[r²SCAN] InAl3PSb3 in Pmm2, neutral Sb vacancy (site 3 of 3), 32-atom cell: theoretical energy gap between occupied and unoccupied states = 0.000 eV
[GGA-PBEsol] aluminum nitride (110) surface in P4_2/mnm, slab thickness = 9.4 Å: ionization energy = 5.64 eV [measured: AlN (P63mc): ionisation energy = 9.5 eV (air-exposed epitaxial film, unchanged after sputter and anneal, synchrotron ARUPS)]
[PBEsol+SOC] CeSbTe, slab cut parallel to the (001) plane, roughly 9 angstroms thick: density of states within about 0.2 eV of the Fermi energy = 2.866 states/eV per atom, maximum spin magnetic moment on a single atom = 0.548 μ_B, magnitude of the largest atomic orbital magnetic moment = 0.845 μ_B
[PET-OMat-S (machine-learned potential)] Ir-Rh-Al compound Ir4RhAl5 in P4/mmm, (110) surface plane, slab thickness = 6.3 Å: specific surface energy = 1.87 J/m^2
[r²SCAN] orthorhombic CaTiO3 in Pnma, Zr substituting for Ti, 1 in 8: substitutional energy = -0.40 eV
[LDA] Sc2IrCo in Fm-3m (remark: doubtful: it includes the strain energy of another functional's geometry): formation enthalpy = -0.73 eV atom⁻¹
[GGA-PBEsol] ScAs, (001) film, about 14 Å thick, with Lu for the outermost Sc: ⟨d_NN⟩ = 2.699 Å, height difference Δz between the highest and lowest atoms = 11.18 Å, nearest-neighbour separation between a substitutional atom and the host film = 2.702 Å
[HSE12] actinium platinum iodide AcPtI, I-site Br (Br(I)) in a sheet, dopant: Br, 12.5%: conduction band minimum below the vacuum level = 3.98 eV
[TPSS] cesium indium chromium chloride Cs2InCrCl6 in Fm-3m (remark: not the ground state; doubtful: it includes the strain energy of another functional's geometry): formation enthalpy = -1.49 eV atom⁻¹
[GGA-PBEsol] CuBS2 in I-42d, Cu-site Ni (Ni(Cu)), substituted fraction x = 1/8: total magnetic moment per cell = 1 μ_B, maximum spin magnetic moment on a single atom = 0.602 μ_B
[r²SCAN] CdB2GeO6 in R-3, Cd-site Zn (Zn(Cd)), substituted fraction x = 1/4: lattice parameter a = 4.671 Å, cell length c = 15.03 Å, average nearest-neighbor distance at the 6-coordinate dopant site = 2.205 Å, change in cell volume per atom = -2.352 %
[r2SCAN-L] Ba-Ca-Mg compound BaCa4Mg in P4/mmm, Mg-site Sn (Sn(Mg)), substituted fraction x = 1/4: density of states within about 0.4 eV of the Fermi energy = 1.115 states/eV per atom
[GGA-PBEsol] niobium silicide Nb2Si in I4/mcm, (100) surface plane, slab thickness = 9.2 Å: specific surface energy = 3.12 J/m^2
[PET-OMat-S (machine-learned potential)] Sc2SSe2 in Immm: formation enthalpy = -1.74 eV atom⁻¹
[HSE] ordered AlP0.125As0.625Sb0.25 in Cm, neutral As-on-Al antisite defect (As(Al)) (site 8 of 8), 48-atom host supercell: average outward breathing displacement of the defect's nearest neighbours = 0.128 Å, maximum host-atom displacement Δr_max = 0.308 Å
[GGA-PBEsol] beryllium oxide in P4_2/mnm: median optical excitation energy = 13.66 eV
[PET-OMat-S (machine-learned potential)] scandium cobalt hydride ScCoH3 in Cmcm: bulk modulus = 114 GPa
[optB88-vdW] Pd2B in Pnnm, (010) surface, 7.6 Å film: theoretical band gap = 0.00 eV
[r²SCAN] B2 IrAl in Pm-3m, Bi substitutional on Al, 1 in 16: density of states within about 0.4 eV of the Fermi energy = 0.501 states/eV per atom
[HSE] Ba-Pd-Au-Ga compound Ba2PdAu3Ga4 in P-4m2, neutral Pd-on-Ga antisite defect (Pd(Ga)) (site 1 of 3), supercell size: 30 atoms, reference: pure elements (remark: doubtful: it includes the strain energy of another functional's geometry): energy of formation = 0.01 eV
[HSE] zirconium nickel germanide ZrNi2Ge3 in I4/mmm, (101) surface plane, slab thickness = 7.7 Å: WF = 4.83 eV
[WC] Pd-Au-Sn compound Pd2Au3Sn2 in C2/m, (110) surface plane, slab thickness = 9.8 Å: density of states within about 0.2 eV of the Fermi energy = 0.447 states/eV per atom
[rVV10] ordered Sb2SSe0.5Te1.5 in P1: lattice parameter a = 4.199 Å, unit-cell edge length b = 7.321 Å, cell length c = 10.08 Å
[sX-LDA] Zr3S2Se4 in C2/m: theoretical band gap = 0.80 eV